First-principles data

Ac₂Ti₂O₇ (Imma, No. 74) by Meep, on r²SCAN with the gap of HSE06 => wire-grid extinction ratio at 193 nm 23.7 dB, wire-grid transmittance at 193 nm 34 %
InN, gap: own, wavelength: 193, period: 100, width: 30, height: 150 by Meep, on r²SCAN => wire-grid extinction ratio at 193 nm 25.8 dB, wire-grid transmittance at 193 nm 32 %
AlTeBr (Pnnm, No. 58) by Meep, on r²SCAN+rVV10 with the gap of HSE06 => wire-grid extinction ratio at 193 nm 26.4 dB, wire-grid transmittance at 193 nm 28 %
Zn₄In₁₅GaO₄N₁₆ (P1, No. 1) by Meep, on r²SCAN+rVV10 => wire-grid extinction ratio at 193 nm 28.3 dB, wire-grid transmittance at 193 nm 31 %
LiZn5Sn5VN12 (Pc) by Meep, on r²SCAN with the gap of HSE06 => wire-grid extinction ratio at 193 nm 38.4 dB, wire-grid transmittance at 193 nm 26 %
schafarzikite-type ZnSb₂O₄ by Meep, on r²SCAN+rVV10 with the gap of HSE06 => wire-grid extinction ratio at 193 nm 29.9 dB, wire-grid transmittance at 193 nm 29 %
Mg2ZnN2 (I4/mmm), gap: HSE06, wavelength: 193, period: 100, width: 30, height: 150 by Meep, on PBEsol with the gap of HSE06 => wire-grid extinction ratio at 193 nm 46.7 dB, wire-grid transmittance at 193 nm 27 %
Sb₃AsO₆ (P2₁, No. 4), gap: G0W0, wavelength: 193, period: 100, width: 30, height: 150 by Meep, on r²SCAN+rVV10 with the gap of G0W0@r²SCAN => wire-grid extinction ratio at 193 nm 37.3 dB, wire-grid transmittance at 193 nm 22 %
ferroelectric LiTaO3 (R3c) by Meep, on r²SCAN with the gap of HSE06 => wire-grid extinction ratio at 193 nm 36.9 dB, wire-grid transmittance at 193 nm 18 %